We ran r²SCAN+rVV10 on RbScP₂S₇ [No. 5] and found that its energy spacing of the two uppermost valence bands is 0.22 eV.
When Mg4RhIrSn2 [P-6m2] is calculated with DFT (r2SCAN), the ΔH_f is -0.47 eV per atom.